Task: estimate the PET-OMat-S (machine-learned potential) result for ordered Ta0.75Nb0.25Rh (I4/mmm).
Answer: G_VRH 68.97 GPa, aggregate Young's modulus Y (VRH) 187.6 GPa, C11 338.5 GPa, C12 137.7 GPa, C13 181.3 GPa and C33 332.6 GPa

Task: estimate the DFT (r2SCAN) result for Cd2Zn3S2Te3 (R3m).
Answer: directional harmonic mean hole mass ⟨1/mh*⟩⁻¹ 0.295 m0

Task: estimate the PET-OMat-S (machine-learned potential) result for GeSi4Sn (I-4m2) (under biaxial strain of -2.25% in the (001) plane, other dimensions fixed).
Answer: E_strain 12.69 meV per atom and mean biaxial stress (tension positive) -4.075 GPa

Task: estimate the DFT (PBEsol) result for LiC2HO2 (P-1) (uniaxially strained by -1.5% along [100]).
Answer: low-frequency dielectric constant 5

Q: What does hybrid DFT (HSE06) give for Mg2LuAg (F-43m) (on the lattice of Mg2LaAg)?
A: The calculated bandgap is 0.0 eV.

Task: estimate the DFT (r2SCAN) result for LuO6PSr2 (Fm-3m).
Answer: calculated minimum vertical band gap 5.612 eV

Q: What does DFT (r2SCAN) give for A-type O3Y2 (P-3m1)?
A: The a-axis length is 3.656 Å, the unit-cell edge length c is 5.846 Å, the density is 5.542 g/cc, the average nearest-neighbor distance is 2.270 Å and the average nearest-neighbor distance around Y (CN = 7) is 2.373 Å.
In experiments on O3Y2 (cubic, Ia-3), the density is 5 g/cm³.

Task: estimate the MACE-MPA-0 (machine-learned potential) result for Bi2LaLu5O6 (Cm) (remark: doubtful: it relaxed to a cell whose proportions differ from the given one's by over 8%).
Answer: bulk elastic modulus 89 GPa

Q: What does MS0 give for F6LiMoRb2 (Fm-3m) (lattice parameters set to K2LiMoF6 values)?
A: The magnetic moment is 0.3 μB/atom.

Q: What does DFT (PBEsol) give for Mg2O6SiSn (R3)?
A: The heat of formation is -2.5 eV per atom.

Task: estimate the DFT (r2SCAN) result for Cu2Ga2Se3Te (C2) (+3.6% [100]/[010] shear strain).
Answer: E_strain 3.938 meV per atom and tangential stress 1.513 GPa

Task: estimate the hybrid DFT (HSE06) result for Fe7Al2 (P-3m1) (+3.6% biaxial strain in the (0001) plane, other dimensions held).
Answer: magnetic moment 2.2 μB/atom